Task: estimate the vdW-DF3-opt1 result for a (010) slab of HfTa2C2 (hafnium tantalum carbide) in Immm (thickness t = 8.6 Å).
Answer: work function 4.01 eV

Q: What does hybrid DFT (HSE06) give for a (0001) film of CoNi3Cu2 (about 12 Å thick, with Pt for the outermost Ni) (remark: doubtful: the run may have ended in a false, metastable or unconverged electronic or spin state)?
A: The work function is 5.36 eV.

Task: estimate the DFT (LDA) result for a (10-11) slab of Ti-Sn compound Ti10Sn7 in P-31m (thickness t = 8.7 Å).
Answer: work function 3.99 eV

Task: estimate the HISS result for a (010) slab of Ti-Nb-Mo compound Ti2NbMo3 in Amm2 (thickness t = 6.5 Å).
Answer: work function 4.60 eV

Task: estimate the DFT-PBEsol result for a (100) slab of Ir-Rh compound Ir2Rh in I4/mmm (thickness t = 4.0 Å).
Answer: work function 4.77 eV

Task: estimate the HISS result for a (100) slab of Nb-Mo compound NbMo4 in I4/m (thickness t = 7.1 Å).
Answer: work function 4.31 eV

Task: estimate the r²SCAN+D3(BJ) result for a (10-10) slab of La6AlSb2 (lanthanum aluminum antimonide) in P-62m (thickness t = 22.0 Å).
Answer: work function 2.81 eV

Task: estimate the SG4 result for a (101) slab of Zr-Ir-Pt compound Zr4IrPt in P4/mcc (thickness t = 8.4 Å).
Answer: work function 3.56 eV